## reaction RuCp2(g) + 25/3 O3(g) → Ru(s) + 10 CO2(g) + 5 H2O(g)
r2SCAN+rVV10//rev-vdW-DF2 results
remark: this method missed its lab check, putting depositions too far uphill
electronic energy of reaction: -67.26 eV
free energy change of the reaction at 200 °C, 1 bar of each gas: -70.64 eV
free energy change of the reaction at 300 °C, 1 bar of each gas: -71.44 eV
free energy change of the reaction at 400 °C, 1 bar of each gas: -72.22 eV

## reaction 5/3 AlH3(N(CH3)3)(g) + MoCl5(g) → Mo(s) + 5/3 AlCl3(g) + 5/3 N(CH3)3(g) + 5/2 H2(g)
RPBE//rev-vdW-DF2 results
remark: this method missed its lab check, putting depositions too far uphill
electronic energy of reaction: -4.67 eV
free energy change of the reaction at 200 °C, 1 bar of each gas: -6.64 eV
free energy change of the reaction at 300 °C, 1 bar of each gas: -7.03 eV
free energy change of the reaction at 400 °C, 1 bar of each gas: -7.41 eV

## the reaction Ir(CH2CHCHCH2)Cp(g) + 1/2 H2(g) → Ir(s) + CpH(g) + CH2CHCHCH2(g)
rev-vdW-DF2 results
remark: this method missed its lab check, putting depositions too far uphill
electronic energy of reaction: -0.63 eV
free energy change of the reaction at 200 °C, 1 bar of each gas: -1.19 eV
free energy change of the reaction at 300 °C, 1 bar of each gas: -1.31 eV
free energy change of the reaction at 400 °C, 1 bar of each gas: -1.43 eV

## the reaction Rh(acac)(CO)2(g) + 3/4 chd(g) → Rh(s) + 5/4 C6H6(g) + 4 CO(g) + 11/4 H2(g), acac: acetylacetonate, chd: 1,3-cyclohexadiene
optB88-vdW//rev-vdW-DF2 results
remark: this method missed its lab check, putting depositions too far uphill
electronic energy of reaction: 4.15 eV
free energy change of the reaction at 200 °C, 1 bar of each gas: -0.69 eV
free energy change of the reaction at 300 °C, 1 bar of each gas: -1.53 eV
free energy change of the reaction at 400 °C, 1 bar of each gas: -2.37 eV